Calculated properties

r2SCAN+rVV10 with HSE06 band edges predicts that Ge₂As₂Te₅(0001) [P-3m1] grown on TlErS₂(0001) [R-3m] (remark: 4f levels left out) has a valence band discontinuity ΔEv (positive if higher in Ge₂As₂Te₅) of -0.293 eV and a conduction band discontinuity ΔEc (positive if higher in Ge₂As₂Te₅) of -1.65 eV.

r2SCAN+rVV10 with HSE06 band edges predicts that I-42m Ag2BaGeS4(110) on Pnma BaCu2Se2(001) has a valence band discontinuity ΔEv (positive if higher in Ag₂BaGeS₄) of -0.253 eV and a conduction band discontinuity ΔEc (positive if higher in Ag₂BaGeS₄) of -0.316 eV.

r2SCAN+rVV10 with HSE06 band edges predicts that GeSb₂Te₄(0001) [R-3m] grown on CuSbS₂(100) [Pnma] has a valence band discontinuity ΔEv (positive if higher in GeSb₂Te₄) of 0.436 eV and a conduction band discontinuity ΔEc (positive if higher in GeSb₂Te₄) of -0.976 eV.

r2SCAN+rVV10 with HSE06 band edges gives PbTe(110) [Fm-3m] grown on ZnSnP₂(110) [I-42d] a valence band discontinuity ΔEv (positive if higher in PbTe) of 0.0398 eV and a conduction band discontinuity ΔEc (positive if higher in PbTe) of -1.29 eV.

r2SCAN+rVV10 with HSE06 band edges predicts that P4mm PbTiO3(100) on Pm-3m RbHgF3(100) has a valence band discontinuity ΔEv (positive if higher in PbTiO₃) of 0.698 eV and a conduction band discontinuity ΔEc (positive if higher in PbTiO₃) of 1.33 eV.

r2SCAN+rVV10 with HSE06 band edges predicts that RbSmSe₂(10-14) [R-3m] grown on GeTe(11-20) [R3m] (remark: 4f levels left out) has a valence band discontinuity ΔEv (positive if higher in RbSmSe₂) of -1.04 eV and a conduction band discontinuity ΔEc (positive if higher in RbSmSe₂) of 0.771 eV.

r2SCAN+rVV10 with HSE06 band edges gives CuGaS₂(110) [I-42d] grown on Sr₂SnS₄(010) [Ama2], lattice match 2 a valence band discontinuity ΔEv (positive if higher in CuGaS₂) of 1.04 eV and a conduction band discontinuity ΔEc (positive if higher in CuGaS₂) of -0.366 eV.

r2SCAN+rVV10 with HSE06 band edges predicts that LiCl(100) [Fm-3m] grown on ZnP₂(001) [P4₃2₁2] has a valence band discontinuity ΔEv (positive if higher in LiCl) of -2.79 eV and a conduction band discontinuity ΔEc (positive if higher in LiCl) of 2.98 eV.

r2SCAN+rVV10 with HSE06 band edges predicts that P63/mmc BN(0001) on C2/c CaGa4O7(20-1) has a valence band discontinuity ΔEv (positive if higher in BN) of 0.163 eV and a conduction band discontinuity ΔEc (positive if higher in BN) of 1.20 eV.

r2SCAN+rVV10 with HSE06 band edges predicts that ZnSe₂(100) [Pa-3] grown on HoNiSb(100) [F-43m] (remark: 4f levels left out) has a valence band discontinuity ΔEv (positive if higher in ZnSe₂) of -0.580 eV and a conduction band discontinuity ΔEc (positive if higher in ZnSe₂) of 0.659 eV.

r2SCAN+rVV10 with HSE06 band edges gives CuBr(110) [F-43m] grown on Ga₂O₃(100) [C2/m] a valence band discontinuity ΔEv (positive if higher in CuBr) of 2.70 eV and a conduction band discontinuity ΔEc (positive if higher in CuBr) of 0.716 eV.

r2SCAN+rVV10 with HSE06 band edges predicts that Ga₂Se₃(010) [Cc] grown on GaAs(110) [F-43m] has a valence band discontinuity ΔEv (positive if higher in Ga₂Se₃) of -1.01 eV and a conduction band discontinuity ΔEc (positive if higher in Ga₂Se₃) of -0.258 eV.

r2SCAN+rVV10 with HSE06 band edges predicts that RuSb₂(010) [Pnnm] grown on MgO(100) [Fm-3m], lattice match 2 has a valence band discontinuity ΔEv (positive if higher in RuSb₂) of 1.34 eV and a conduction band discontinuity ΔEc (positive if higher in RuSb₂) of -4.84 eV.

r2SCAN+rVV10 with HSE06 band edges predicts that ScNbO₄(110) [P2/c] grown on BN(110) [F-43m] has a valence band discontinuity ΔEv (positive if higher in ScNbO₄) of -1.88 eV and a conduction band discontinuity ΔEc (positive if higher in ScNbO₄) of -2.54 eV.

r2SCAN+rVV10 with HSE06 band edges gives CdS(110) [F-43m] grown on Sr₂Ta₂O₇(010) [Cmcm] a valence band discontinuity ΔEv (positive if higher in CdS) of 2.07 eV and a conduction band discontinuity ΔEc (positive if higher in CdS) of -0.174 eV.

r2SCAN+rVV10 with HSE06 band edges predicts that CdP₂(100) [Pna2₁] grown on TaON(100) [P2₁/c] has a valence band discontinuity ΔEv (positive if higher in CdP₂) of 2.55 eV and a conduction band discontinuity ΔEc (positive if higher in CdP₂) of 1.59 eV.

r2SCAN+rVV10 with HSE06 band edges predicts that Rb₂PtS₂(011) [Immm] grown on BeSe(111)A [F-43m], lattice match 3 has a valence band discontinuity ΔEv (positive if higher in Rb₂PtS₂) of -0.733 eV and a conduction band discontinuity ΔEc (positive if higher in Rb₂PtS₂) of -1.66 eV.

r2SCAN+rVV10 with HSE06 band edges gives NaHF₂(01-12) [R-3m] grown on MgS(100) [Fm-3m] a valence band discontinuity ΔEv (positive if higher in NaHF₂) of -5.80 eV and a conduction band discontinuity ΔEc (positive if higher in NaHF₂) of -0.222 eV.

r2SCAN+rVV10 with HSE06 band edges gives Cmcm BaZnOS(010) on Pm-3m BaSnO3(100) a valence band discontinuity ΔEv (positive if higher in BaZnOS) of 0.519 eV and a conduction band discontinuity ΔEc (positive if higher in BaZnOS) of 1.31 eV.

r2SCAN+rVV10 with HSE06 band edges gives GdTaO₄(010) [P2/c] grown on Ge(111) [Fd-3m] (remark: 4f levels left out) a valence band discontinuity ΔEv (positive if higher in GdTaO₄) of -4.56 eV and a conduction band discontinuity ΔEc (positive if higher in GdTaO₄) of 0.371 eV.

r2SCAN+rVV10 with HSE06 band edges gives Ibam SiSe2(110) on Fd-3m Si(100) a valence band discontinuity ΔEv (positive if higher in SiSe₂) of -1.90 eV and a conduction band discontinuity ΔEc (positive if higher in SiSe₂) of -0.362 eV.

r2SCAN+rVV10 with HSE06 band edges gives Cu₂ZnSiS₄(110) [Pmn2₁] grown on HfSiO₄(110) [I4₁/amd] a valence band discontinuity ΔEv (positive if higher in Cu₂ZnSiS₄) of 4.07 eV and a conduction band discontinuity ΔEc (positive if higher in Cu₂ZnSiS₄) of -0.517 eV.

r2SCAN+rVV10 with HSE06 band edges gives Pbcn CaB2O4(101) on Pna21 ZnCl2(010) a valence band discontinuity ΔEv (positive if higher in CaB₂O₄) of -0.255 eV and a conduction band discontinuity ΔEc (positive if higher in CaB₂O₄) of 1.40 eV.

r2SCAN+rVV10 with HSE06 band edges gives LiO(0001) [P6₃/mmc] grown on TiO₂(101) [P4₂/mnm] a valence band discontinuity ΔEv (positive if higher in LiO) of 1.86 eV and a conduction band discontinuity ΔEc (positive if higher in LiO) of 2.85 eV.

r2SCAN+rVV10 with HSE06 band edges predicts that Fm-3m CaO(100) on C2/c Ta2O5(100) has a valence band discontinuity ΔEv (positive if higher in CaO) of 1.06 eV and a conduction band discontinuity ΔEc (positive if higher in CaO) of 1.68 eV.

r2SCAN+rVV10 with HSE06 band edges predicts that Fd-3m C(100) on C2/c BiVO4(010) has a valence band discontinuity ΔEv (positive if higher in C) of 1.79 eV and a conduction band discontinuity ΔEc (positive if higher in C) of 3.95 eV.

r2SCAN+rVV10 with HSE06 band edges gives BaO₂(001) [I4/mmm] grown on CuInS₂(110) [I-42d] a valence band discontinuity ΔEv (positive if higher in BaO₂) of -1.18 eV and a conduction band discontinuity ΔEc (positive if higher in BaO₂) of 1.49 eV.

r2SCAN+rVV10 with HSE06 band edges predicts that RuAs₂(010) [Pnnm] grown on LiTaO₃(11-20) [R3c] has a valence band discontinuity ΔEv (positive if higher in RuAs₂) of 3.21 eV and a conduction band discontinuity ΔEc (positive if higher in RuAs₂) of -1.04 eV.

r2SCAN+rVV10 with HSE06 band edges predicts that P4/nmm BiOI(001) on Pm-3m CsAu(100) has a valence band discontinuity ΔEv (positive if higher in BiOI) of -2.22 eV and a conduction band discontinuity ΔEc (positive if higher in BiOI) of -1.28 eV.

r2SCAN+rVV10 with HSE06 band edges gives BaS(100) [Fm-3m] grown on HfO₂(100) [Pca2₁] a valence band discontinuity ΔEv (positive if higher in BaS) of 1.96 eV and a conduction band discontinuity ΔEc (positive if higher in BaS) of -1.02 eV.

r2SCAN+rVV10 with HSE06 band edges gives Sr₂GeSe₄(010) [Ama2] grown on Cu₂O(110) [Pn-3m] a valence band discontinuity ΔEv (positive if higher in Sr₂GeSe₄) of -1.04 eV and a conduction band discontinuity ΔEc (positive if higher in Sr₂GeSe₄) of -0.354 eV.

r2SCAN+rVV10 with HSE06 band edges predicts that BaSe₃(001) [P-42₁m] grown on LiCl(100) [Fm-3m] has a valence band discontinuity ΔEv (positive if higher in BaSe₃) of 1.47 eV and a conduction band discontinuity ΔEc (positive if higher in BaSe₃) of -4.57 eV.